Calculated properties

Formula	Symmetry	System	Theory	Energy of formation [eV per atom]	lab value
Ti4Pb5O13	C2, monoclinic	-	r2SCAN+rVV10	-2.47	-
boric oxide-II	-	-	hybrid DFT (HSE06)	-2.47	B2O3 (phase not stated): formation enthalpy -1273 kJ/mol (298 K)
Nb3Mo18Tc4S47	Cm	-	r2SCAN+rVV10	-0.94	-
CuMg3AlS5	R3m	-	DFT (r2SCAN)	-1.32	-
CuLaSi	I4_1md, tetragonal	-	DFT (r2SCAN)	-0.65	-
RuZrB	P-62m, hexagonal	-	DFT (r2SCAN)	-0.76	-
V6Al4MgLiO16	R3m, rhombohedral	-	DFT (r2SCAN)	-2.87	-
W18Si36H	Pmm2, orthorhombic	no spin	DFT (r2SCAN)	-0.28	-
AgGa15O16F16	P2	-	r2SCAN+rVV10	-2.34	-
Ge6Si6TeS23	P1	-	r2SCANh	-0.56	-
SnLa3CsTe3	P2/m, monoclinic	-	r2SCAN+rVV10	-1.58	-
PrCrO3	Pnma	-	r2SCAN+U	-3.13	-
Zr3Hf2RbN6	P-3m1, trigonal	-	DFT (r2SCAN)	-1.73	-
YZnAsO	P4/nmm	-	DFT (r2SCAN)	-2.04	-
Zn4CuNdSr3Na2Si5	R3m, rhombohedral	-	r2SCAN+rVV10	-0.43	-
HgK2SiTe4	I-42m, tetragonal	-	r2SCAN+rVV10	-0.65	-